HSE06 predicts that Ge_N in β-Si3N4 in No. 176 (charge -2, spin 1/2, on the N site with 3 Si at a mean 1.74 Å, about Cs symmetry, nucleus: N with 3 Si at 1.74 to 1.75 Å, 2.67 Å from the atom with the most spin) (remark: this charge is never the stable one) has a ¹⁴N A-tensor eigenvalue of smallest magnitude of 1.78 MHz, a ¹⁴N principal hyperfine coupling constant (middle by magnitude) of 1.80 MHz, a largest-magnitude principal value of the ¹⁴N hyperfine tensor of 4.78 MHz and a core-polarization contribution to the ¹⁴N isotropic hyperfine coupling constant of -0.75 MHz.